NbRhSi (Pnma), Au substituting for Rh, 1 in 8 by DFT (r2SCAN) => electronic density of states near the Fermi level (within about 0.4 eV) 0.405 states/eV per atom
ordered Cd0.5Zn0.5S0.75Se0.25 (#160), point defect Sb_{Cd} (site 1 of 2), 1/8 substitution by HISS => M_tot per cell 1 μ_B, largest atomic spin magnetic moment 0.316 μ_B
ZrS (zirconium monosulfide) (#129), point defect P_{S}, 1/16 substitution by DFT (r2SCAN) => ΔE_sub 0.44 eV
PtCuAl6 (P4/mmm), neutral Cu vacancy, 32-atom cell by DFT (r2SCAN) => average nearest-neighbor outward relaxation at the defect site -0.029 Å, greatest distance moved by any host atom 0.105 Å
Cl6KRb2Ti (#148) by DFT (r2SCAN) => magnetic moment per atom 0.10 μ_B/atom
CsRbHOCl (Cm) by hybrid DFT (HSE06) => calculated E_gap 4.68 eV
ordered Ta0.8Nb0.2 (001) surface (#87), 11.5 Å thick film by DFT (r2SCAN) => mean nearest-neighbour distance 2.784 Å, slab thickness between the outermost nuclei 9.737 Å, smallest interatomic separation 2.718 Å
ScRh2Pt (P4/mmm), Ti substituting for Sc, 1 in 8 by r2SCAN+SOC => electronic density of states near the Fermi level (within about 0.4 eV) 0.805 states/eV per atom